Ge (germanium) (Fd-3m), ordered alloy with silicon at a site fraction x = 1/8 on the germanium sublattice, neutral Ge7Si supercell, space group P-43m, (111)[11-2] shear, all other stress components relaxed; r²SCAN; strain energy (at 21% shear strain) 116.4 meV/atom; strain energy (at 24.5% shear strain) 148.9 meV/atom; strain energy (at 28% shear strain) 182.2 meV/atom; strain energy (at 29.8% shear strain) 199.9 meV/atom; strain energy (at 31.5% shear strain) 215.8 meV/atom; strain energy (at 33.2% shear strain) 232.4 meV/atom
a-InZnO (In:Zn = 1:1), nearest metal to an H on metal at interstitial H (charge -1); r2SCAN ΔSCF (remark: not checked against measurements; a learned potential made the glass; without the cell's charged background, about 0.2 eV higher per unit of positive charge; some sites include a lasting rearrangement of the glass; most sites probably have a lower form); core-level In 3d binding-energy shift (relative to its element's mean in the defect-free film, mean over 6 sites where that is In) -0.09 eV; core-level In 3d binding-energy shift (relative to its element's mean in the defect-free film, lowest of 6 sites where that is In) -0.43 eV; core-level In 3d binding-energy shift (relative to its element's mean in the defect-free film, highest of 6 sites where that is In) 0.41 eV